| crystal | space group | system | method | remark | result |
|---|---|---|---|---|---|
| CdHgMg₂Te₄ | #38 | Bi-on-Te substitution (next to 1 Cd, 1 Hg and 2 Mg), 1 in 16 | HLE16 | doubtful: the cells may be in different spin or electronic states, so their differences needn't come from the stated change | calculated widest gap near the Fermi level 0.369 eV |
| Mg₅P₈ | #12 | neutral P monovacancy (site 3 of 3), 26-atom cell | DFT-LDA | - | calculated widest gap near the Fermi level 0.727 eV; calculated gap between filled and empty levels 0.000 eV |
| BaMgB2O5 | C2 | La substituting for Ba, 1 in 6 | r²SCAN+D4 | - | calculated widest gap near the Fermi level 4.910 eV; calculated gap between filled and empty levels 0.000 eV |
| O₃S | #14 | vanadium-on-S substitution, 1 in 8 | OFR2 | - | calculated widest gap near the Fermi level 2.648 eV; calculated gap between filled and empty levels 0.509 eV |
| HgSSe₂Zn₂ | #8 | - | DD-r²SCANH | - | calculated widest gap near the Fermi level 1.646 eV; calculated gap between filled and empty levels 1.646 eV |
| BGaPSb | #156 | Sn-on-P substitution, 1 in 9 | HSE | - | calculated widest gap near the Fermi level 0.797 eV; calculated gap between filled and empty levels 0.000 eV |
| Y2Se2Te | Immm | P substituting for Te, 1 in 7 | HSE | doubtful | calculated widest gap near the Fermi level 1.200 eV |
| NiF4 | P-1 | Cl substituting for F (3-fold site), 1 in 28 | HSE12 | - | calculated widest gap near the Fermi level 5.937 eV; calculated gap between filled and empty levels 5.937 eV; net spin moment of the cell 14 μB; largest spin moment on one atom 1.810 μB |